1. RbK2LaBr6 (R3), neutral K interstitial, 40-atom cell: r2SCAN maximum change in position of a host atom 0.653 Å
2. Y₆PdBi₂ intermetallic (P31m), neutral bismuth self-interstitial, supercell size: 27 atoms: r2SCAN (remark: doubtful: a label or description may not fit the structure that was computed) maximum change in position of a host atom 2.694 Å
3. sodium indium titanium fluoride (NaInTiF₆) (P312), neutral fluorine vacancy, supercell size: 27 atoms: r2SCAN maximum change in position of a host atom 0.681 Å
4. La₂Ag₄ZnAl₃ intermetallic (C222), neutral lanthanum self-interstitial, supercell size: 30 atoms: PBEsol maximum change in position of a host atom 2.032 Å
5. Ga₂In₂PAs₃ (Pm), neutral fluorine in an interstitial position, supercell size: 32 atoms: r2SCAN maximum change in position of a host atom 0.168 Å
6. potassium palladium selenide (K₂Pd₃Se₄) (Fddd), neutral palladium on the selenium site, supercell size: 36 atoms: r2SCAN maximum change in position of a host atom 0.557 Å
7. tantalum niobium vanadium carbide (Ta₄Nb₃VC₈) (P2/m), neutral oxygen in an interstitial position, supercell size: 32 atoms: r2SCAN maximum change in position of a host atom 0.289 Å
8. lanthanum scandium iron oxide (La₂ScFeO₆) (P1̄), neutral oxygen self-interstitial, supercell size: 30 atoms: PBEsol (remark: not the ground state) maximum change in position of a host atom 0.812 Å